Simulation summary

Calculations on BaCaPb in Pnma (evaluated at temperature T = 600 K) with r2SCAN yield a κ_ph of 0.77 W m-1 K-1, an isotopically pure lattice thermal conductivity of 0.77 W m-1 K-1, a phonon thermal conductivity κ_ph in grains of size 100 nm of 0.65 W m-1 K-1, a lattice thermal diffusivity of 0.73 mm²/s, a ρc_v of 1.06 MJ/(m³ K) and an anharmonic linewidth/frequency (heat-capacity-weighted, %) of 2.9.
Calculations on Ga2TeSe2 in Cc with r²SCAN and r²SCAN+rVV10 (remark: signs depend on the cell's orientation) yield a r33^el of 3.33 pm/V, a r13^el of -1.42 pm/V, a r11^el of 1.39 pm/V, a r51^el of -1.33 pm/V, a r42^el of -1.25 pm/V and a r23^el of -1.33 pm/V.
With HSE06 + SOC, we obtain for free holes in RhSnSbO6 in P42nm (remark: The holes are so heavy that they may hop rather than move in bands, which the calculation assumes) a thermopower S with 1e+18 carriers/cm³ at 300 K of 784 μV K⁻¹, a thermopower S with 1e+19 carriers/cm³ at 300 K of 586 μV K⁻¹, a thermopower S with 1e+20 carriers/cm³ at 300 K of 388 μV K⁻¹ and a thermopower S with 1e+21 carriers/cm³ at 300 K of 195 μV K⁻¹.
Calculations on electron carriers in Na4SnO3 in Cc with r²SCAN + SOC yield a thermopower S with 1e+18 carriers/cm³ at 900 K of -691 μV K⁻¹, a thermopower S with 1e+19 carriers/cm³ at 900 K of -493 μV K⁻¹, a thermopower S with 1e+20 carriers/cm³ at 900 K of -296 μV K⁻¹ and a thermopower S with 1e+21 carriers/cm³ at 900 K of -117 μV K⁻¹.
Calculations on Cs2Pd3USe6 in Fmmm with PBEsol+U yield a total (electronic + ionic) dielectric constant of 13.9.
Calculations on electrons in LiCa3SbO6 in R-3c with HSE06 + SOC yield a largest ratio of power factor to scattering time at 300 K of 2.7 ×10¹⁰ W/(m K² s), a largest ratio of power factor to scattering time at 600 K of 7.5 ×10¹⁰ W/(m K² s) and a largest ratio of power factor to scattering time at 900 K of 13 ×10¹⁰ W/(m K² s).
With r2SCAN, we obtain for La2IrIn8 in P4/mmm an unscreened plasma frequency of 4.5 eV, a square root of the mean-square Fermi velocity of 0.73 ×10⁶ m/s, a Fermi-level density of states g(E_F) summed over spin of 0.38 per eV per atom, a λ_e-ph of 0.39, a transport electron-phonon coupling constant of 0.40 and a λ_tr-weighted median phonon energy of 9.7 meV.
With r²SCAN+U and HSE06, we obtain for ZrTiMoO6 in Pc a wavenumber ν̃ of the most intense IR line of 243 1/cm, an integrated IR intensity (strongest peak) of 2406 km/mol, an IR intensity summed over all modes of 16280 km/mol and a highest LO frequency of the IR-active modes of 787 1/cm.
With r²SCAN + SOC, we obtain for holes in CuAlTeSe in I212121 (remark: The undoped crystal's own electrons and holes change the coefficient by 10 μV/K or more up to 10¹⁸ per cm³ at 900 K, and the second set's often at heavier doping and lower temperature too. Those values hang on the gap, and on giving electrons and holes the same relaxation time. r2SCAN usually makes a gap too narrow. HSE06 gives these bands a gap of 1.70 eV) a largest ratio of power factor to scattering time at 300 K of 14 ×10¹⁰ W/(m K² s), a largest ratio of power factor to scattering time at 600 K of 39 ×10¹⁰ W/(m K² s) and a largest ratio of power factor to scattering time at 900 K of 58 ×10¹⁰ W/(m K² s).
Calculations on FeSbS in P21/c (evaluated at temperature T = 600 K) with r2SCAN yield a median mean free path Λ of thermal energy carriers of 52 nm, a median group velocity v_g of the heat carriers of 3.4 km/s and a median phonon lifetime (heat-carrying modes) of 14 ps.
Calculations on Dy5Ni2Sb in I4/mcm with r2SCAN yield an unscreened plasma frequency of 2.1 eV, a square root of the mean-square Fermi velocity of 0.23 ×10⁶ m/s, a logarithmic moment ω_ln of the Eliashberg function of 6.2 meV, a root-mean-square phonon energy ħω_2 weighted by electron–phonon coupling of 8.9 meV, a product λ⟨ω²⟩ of electron-phonon coupling strength and mean-square phonon energy of 57 meV² and an energy below which phonons contribute 50% of the EPC constant λ of 6.2 meV.
With HSE06 + SOC, we obtain for electrons in SrWN3 in P1 a thermopower S with 1e+18 carriers/cm³ at 600 K of -674 μV K⁻¹, a thermopower S with 1e+19 carriers/cm³ at 600 K of -476 μV K⁻¹, a thermopower S with 1e+20 carriers/cm³ at 600 K of -281 μV K⁻¹ and a thermopower S with 1e+21 carriers/cm³ at 600 K of -100 μV K⁻¹.